At the r²SCAN with HSE06 band edges level, interstitial O in Zn3(AsO4)2 (P21/c) shows a 0–0 transition energy for hole capture starting from charge state -2 of 2.62 eV.
At the r²SCAN with HSE06 band edges level, a vacant Sr site in BaO2Se2SrZn2 (P3m1) (remark: further charges may be stable) shows a zero-phonon line for electron capture in charge state -1 of 1.84 eV, a reorganisation energy λ for electron capture by a centre of charge -1 of 0.63 eV, a ⟨ħω⟩ (e⁻ capture, initial q = -1) of 27 meV, a Huang–Rhys factor S (lower bound, electron capture, q = -1) of 23.6, a classical electron capture barrier ΔEb (initial charge -1) of 0.59 eV and a luminescence band maximum for radiative capture of an electron by the defect with charge -1 of 1.22 eV.
According to r²SCAN with HSE06 band edges, vanadium replacing Bi in Bi2O7Si2 (C2/m) has a zero-phonon line for electron capture in charge state +1 of 1.91 eV, a reorganisation energy λ for electron capture by a centre of charge +1 of 1.10 eV, a ⟨ħω⟩ (e⁻ capture, initial q = +1) of 82 meV, a classical electron capture barrier ΔEb (initial charge +1) of 0.15 eV, a luminescence band maximum for radiative capture of an electron by the defect with charge +1 of 0.81 eV and a photoluminescence linewidth at room temperature for recombination of a conduction-band electron with the defect in charge state +1 of 0.74 eV.
According to r²SCAN with HSE06 band edges, Nb replacing Th in K3NaO6Th2 (C2/c) (4e site (0, 0.25, 0.25)) has a 0–0 transition energy for hole capture starting from charge state 0 of 4.29 eV, a lattice relaxation energy for hole capture by the 0 charge state of 1.15 eV, a ⟨ħω⟩ (h⁺ capture, initial q = 0) of 63 meV, a S (Huang–Rhys, lower bound) for h⁺ capture at q = 0 of 18.4, a ΔEb (classical, nonradiative hole capture, q = 0) of 2.13 eV and an emission maximum assuming radiative hole capture by a center of charge 0 of 3.13 eV.
At the r²SCAN with HSE06 band edges level, interstitial Ti in Ga4O8Ti (C2/m) (remark: further charges may be stable) shows a 0–0 transition energy for hole capture starting from charge state +3 of 2.45 eV, a lattice relaxation energy for hole capture by the +3 charge state of 0.99 eV, a ⟨ħω⟩ (h⁺ capture, initial q = +3) of 64 meV, a S (Huang–Rhys, lower bound) for h⁺ capture at q = +3 of 15.5, a ΔEb (classical, nonradiative hole capture, q = +3) of 0.54 eV and an emission maximum assuming radiative hole capture by a center of charge +3 of 1.46 eV.
According to r²SCAN with HSE06 band edges, a Nb-on-Li antisite in ilmenite LiNbO3 (remark: further charges may be stable) has a 0–0 transition energy for hole capture starting from charge state +3 of 3.82 eV.
At the HSE06 level, an As-on-Al antisite in AlAs4In3 (P-43m) shows a zero-phonon line for electron capture in charge state +2 of 0.56 eV, a reorganisation energy λ for electron capture by a centre of charge +2 of 0.18 eV, a ⟨ħω⟩ (e⁻ capture, initial q = +2) of 24 meV, a luminescence band maximum for radiative capture of an electron by the defect with charge +2 of 0.38 eV and a photoluminescence linewidth at room temperature for recombination of a conduction-band electron with the defect in charge state +2 of 0.23 eV.
At the r²SCAN with HSE06 band edges level, V on Al's site in AlV3O9 (C2/c) (remark: further charges may be stable) shows a zero-phonon line for electron capture in charge state +2 of 2.18 eV, a reorganisation energy λ for electron capture by a centre of charge +2 of 0.46 eV, a ⟨ħω⟩ (e⁻ capture, initial q = +2) of 103 meV, a luminescence band maximum for radiative capture of an electron by the defect with charge +2 of 1.72 eV and a photoluminescence linewidth at room temperature for recombination of a conduction-band electron with the defect in charge state +2 of 0.52 eV.
At the r²SCAN with HSE06 band edges level, the H interstitial in GeO8Si3 (P3221) shows a 0–0 transition energy for hole capture starting from charge state 0 of 4.01 eV, a lattice relaxation energy for hole capture by the 0 charge state of 2.25 eV, a ⟨ħω⟩ (h⁺ capture, initial q = 0) of 71 meV, a S (Huang–Rhys, lower bound) for h⁺ capture at q = 0 of 31.8, a ΔEb (classical, nonradiative hole capture, q = 0) of 0.35 eV and an emission maximum assuming radiative hole capture by a center of charge 0 of 1.77 eV.
According to r²SCAN with HSE06 band edges, W replacing Ta in GaO6Sr2Ta (I4/m) (remark: further charges may be stable) has a 0–0 transition energy for hole capture starting from charge state 0 of 4.06 eV, a lattice relaxation energy for hole capture by the 0 charge state of 0.97 eV, a ⟨ħω⟩ (h⁺ capture, initial q = 0) of 84 meV, a S (Huang–Rhys, lower bound) for h⁺ capture at q = 0 of 11.5, a ΔEb (classical, nonradiative hole capture, q = 0) of 2.48 eV and an emission maximum assuming radiative hole capture by a center of charge 0 of 3.09 eV.
According to r²SCAN with HSE06 band edges, interstitial Ge in Ge3O8Sr2 (C2/m) has a 0–0 transition energy for hole capture starting from charge state 0 of 3.66 eV, a lattice relaxation energy for hole capture by the 0 charge state of 2.25 eV, a ⟨ħω⟩ (h⁺ capture, initial q = 0) of 35 meV, a S (Huang–Rhys, lower bound) for h⁺ capture at q = 0 of 63.6, a ΔEb (classical, nonradiative hole capture, q = 0) of 0.22 eV and an emission maximum assuming radiative hole capture by a center of charge 0 of 1.41 eV.
At the r²SCAN with HSE06 band edges level, W on Y's site in YWN3 (P21/m) shows a 0–0 transition energy for hole capture starting from charge state +2 of 1.43 eV, a lattice relaxation energy for hole capture by the +2 charge state of 0.56 eV, a ⟨ħω⟩ (h⁺ capture, initial q = +2) of 63 meV, a S (Huang–Rhys, lower bound) for h⁺ capture at q = +2 of 8.8, a ΔEb (classical, nonradiative hole capture, q = +2) of 0.34 eV and an emission maximum assuming radiative hole capture by a center of charge +2 of 0.87 eV.
At the r²SCAN with HSE06 band edges level, Mn replacing Zn in Cd3O4Zn (Pmn21) (remark: further charges may be stable) shows a zero-phonon line for electron capture in charge state +3 of 0.68 eV.
According to HSE06, a N-on-Al antisite in Al7BN8 (Cm) (at (0.26, 0.25, 0.51) on the 4b Wyckoff position) has a zero-phonon line for electron capture in charge state +1 of 2.59 eV, a reorganisation energy λ for electron capture by a centre of charge +1 of 0.96 eV, a ⟨ħω⟩ (e⁻ capture, initial q = +1) of 79 meV, a Huang–Rhys factor S (lower bound, electron capture, q = +1) of 12.2, a classical electron capture barrier ΔEb (initial charge +1) of 0.69 eV and a luminescence band maximum for radiative capture of an electron by the defect with charge +1 of 1.63 eV.
At the r²SCAN with HSE06 band edges level, Fe replacing Sr in NaCl-type OSr shows a 0–0 transition energy for hole capture starting from charge state 0 of 2.43 eV, a lattice relaxation energy for hole capture by the 0 charge state of 1.08 eV, a ⟨ħω⟩ (h⁺ capture, initial q = 0) of 44 meV, a S (Huang–Rhys, lower bound) for h⁺ capture at q = 0 of 24.4, a ΔEb (classical, nonradiative hole capture, q = 0) of 0.42 eV and an emission maximum assuming radiative hole capture by a center of charge 0 of 1.35 eV.
According to r²SCAN with HSE06 band edges, interstitial Ge in K2NiF4-type Ca2GeO4 has a 0–0 transition energy for hole capture starting from charge state 0 of 3.01 eV, a lattice relaxation energy for hole capture by the 0 charge state of 1.96 eV and an emission maximum assuming radiative hole capture by a center of charge 0 of 1.05 eV.
According to HSE06, interstitial Al in diamond cubic Si (Fd-3m) (remark: further charges may be stable) has a zero-phonon line for electron capture in charge state +2 of 0.94 eV, a reorganisation energy λ for electron capture by a centre of charge +2 of 0.03 eV, a luminescence band maximum for radiative capture of an electron by the defect with charge +2 of 0.91 eV and a photoluminescence linewidth at room temperature for recombination of a conduction-band electron with the defect in charge state +2 of 0.09 eV.
At the r²SCAN with HSE06 band edges level, a vacant Mg site in HMgN (P6/m) (6j, frac. coords. 0.07 0.43 0) shows a zero-phonon line for electron capture in charge state +2 of 2.31 eV.
According to r²SCAN with HSE06 band edges, Mn replacing vanadium in BiO11Sr2V3 (P-1) (site multiplicity 2, Wyckoff letter i, coordinates 0.14, 0.11, 0.84) has a zero-phonon line for electron capture in charge state +1 of 2.51 eV, a reorganisation energy λ for electron capture by a centre of charge +1 of 0.76 eV, a ⟨ħω⟩ (e⁻ capture, initial q = +1) of 75 meV, a Huang–Rhys factor S (lower bound, electron capture, q = +1) of 10.2, a classical electron capture barrier ΔEb (initial charge +1) of 0.99 eV and a luminescence band maximum for radiative capture of an electron by the defect with charge +1 of 1.74 eV.
At the r²SCAN with HSE06 band edges level, W replacing Nb in KLaNaNbO5 (P4/nmm) shows a 0–0 transition energy for hole capture starting from charge state 0 of 4.23 eV, a lattice relaxation energy for hole capture by the 0 charge state of 1.11 eV, a ⟨ħω⟩ (h⁺ capture, initial q = 0) of 76 meV, a S (Huang–Rhys, lower bound) for h⁺ capture at q = 0 of 14.7, a ΔEb (classical, nonradiative hole capture, q = 0) of 2.18 eV and an emission maximum assuming radiative hole capture by a center of charge 0 of 3.12 eV.
According to r²SCAN with HSE06 band edges, interstitial O in Ba5O9Pt2 (P321) (remark: further charges may be stable) has a zero-phonon line for electron capture in charge state 0 of 2.25 eV.
According to HSE06, La replacing W in 2H-S2W (P63/mmc) (remark: further charges may be stable) has a zero-phonon line for electron capture in charge state 0 of 1.19 eV, a reorganisation energy λ for electron capture by a centre of charge 0 of 0.02 eV, a luminescence band maximum for radiative capture of an electron by the defect with charge 0 of 1.17 eV and a photoluminescence linewidth at room temperature for recombination of a conduction-band electron with the defect in charge state 0 of 0.08 eV.
At the r²SCAN with HSE06 band edges level, a vanadium-on-Bi antisite in tetragonal scheelite BiO4V (I41/a) shows a zero-phonon line for electron capture in charge state +1 of 1.65 eV, a reorganisation energy λ for electron capture by a centre of charge +1 of 0.93 eV, a ⟨ħω⟩ (e⁻ capture, initial q = +1) of 61 meV, a classical electron capture barrier ΔEb (initial charge +1) of 0.14 eV, a luminescence band maximum for radiative capture of an electron by the defect with charge +1 of 0.73 eV and a photoluminescence linewidth at room temperature for recombination of a conduction-band electron with the defect in charge state +1 of 0.62 eV.
At the r²SCAN with HSE06 band edges level, interstitial Ge in post-perovskite MgGeO3 (Cmcm) shows a zero-phonon line for electron capture in charge state +3 of 2.62 eV.
At the r²SCAN with HSE06 band edges level, a Sb-on-Ba antisite in BaClO2Sb (Cmcm) (remark: further charges may be stable) shows a 0–0 transition energy for hole capture starting from charge state -1 of 2.85 eV, a lattice relaxation energy for hole capture by the -1 charge state of 1.02 eV, a ⟨ħω⟩ (h⁺ capture, initial q = -1) of 36 meV, a ΔEb (classical, nonradiative hole capture, q = -1) of 0.83 eV, an emission maximum assuming radiative hole capture by a center of charge -1 of 1.84 eV and a PL band width W(300 K) for hole capture by the -1 state of 0.58 eV.
According to r²SCAN with HSE06 band edges, W replacing Nb in monoclinic AlNbO4 has a 0–0 transition energy for hole capture starting from charge state 0 of 3.55 eV, a lattice relaxation energy for hole capture by the 0 charge state of 0.93 eV, a ⟨ħω⟩ (h⁺ capture, initial q = 0) of 91 meV, a S (Huang–Rhys, lower bound) for h⁺ capture at q = 0 of 10.3, a ΔEb (classical, nonradiative hole capture, q = 0) of 1.84 eV and an emission maximum assuming radiative hole capture by a center of charge 0 of 2.62 eV.
At the DD-RSH-CAM level, Ti replacing Al in zinc-blende AlSb shows a zero-phonon line for electron capture in charge state 0 of 0.92 eV, a reorganisation energy λ for electron capture by a centre of charge 0 of 0.10 eV, a ⟨ħω⟩ (e⁻ capture, initial q = 0) of 35 meV, a luminescence band maximum for radiative capture of an electron by the defect with charge 0 of 0.82 eV and a photoluminescence linewidth at room temperature for recombination of a conduction-band electron with the defect in charge state 0 of 0.18 eV.
At the r²SCAN with HSE06 band edges level, interstitial Al in Al3As4Ga (P-43m) (remark: further charges may be stable) shows a zero-phonon line for electron capture in charge state +3 of 1.12 eV, a reorganisation energy λ for electron capture by a centre of charge +3 of 0.08 eV, a ⟨ħω⟩ (e⁻ capture, initial q = +3) of 28 meV, a luminescence band maximum for radiative capture of an electron by the defect with charge +3 of 1.04 eV and a photoluminescence linewidth at room temperature for recombination of a conduction-band electron with the defect in charge state +3 of 0.16 eV.
According to r²SCAN with HSE06 band edges, V on Y's site in YB3O6 (Ibam) has a 0–0 transition energy for hole capture starting from charge state -1 of 3.61 eV, a lattice relaxation energy for hole capture by the -1 charge state of 1.16 eV, a ⟨ħω⟩ (h⁺ capture, initial q = -1) of 82 meV, a S (Huang–Rhys, lower bound) for h⁺ capture at q = -1 of 14.2, a ΔEb (classical, nonradiative hole capture, q = -1) of 1.30 eV and an emission maximum assuming radiative hole capture by a center of charge -1 of 2.45 eV.
According to r²SCAN+rVV10 with HSE06 band edges, S on F's site in SrBiS2F (P4/nmm) (remark: By its imaginary polar vibration the perfect crystal would distort at 0 K, and these numbers are for the undistorted form) has a 0–0 transition energy for hole capture starting from charge state -1 of 1.00 eV, a lattice relaxation energy for hole capture by the -1 charge state of 0.58 eV, a ⟨ħω⟩ (h⁺ capture, initial q = -1) of 21 meV, a S (Huang–Rhys, lower bound) for h⁺ capture at q = -1 of 27.7, a ΔEb (classical, nonradiative hole capture, q = -1) of 0.08 eV and an emission maximum assuming radiative hole capture by a center of charge -1 of 0.42 eV.
At the r²SCAN with HSE06 band edges level, O on N's site in Cs2Pd(N3)4 (P21/c) (site 4e at 0.23 0.52 0.08) shows a 0–0 transition energy for hole capture starting from charge state 0 of 1.56 eV.
According to r²SCAN with HSE06 band edges, W on Ta's site in Y3TaO7 (C2221) (remark: further charges may be stable) has a 0–0 transition energy for hole capture starting from charge state 0 of 3.51 eV, a lattice relaxation energy for hole capture by the 0 charge state of 1.04 eV, a ⟨ħω⟩ (h⁺ capture, initial q = 0) of 75 meV, a S (Huang–Rhys, lower bound) for h⁺ capture at q = 0 of 13.8, a ΔEb (classical, nonradiative hole capture, q = 0) of 1.46 eV and an emission maximum assuming radiative hole capture by a center of charge 0 of 2.47 eV.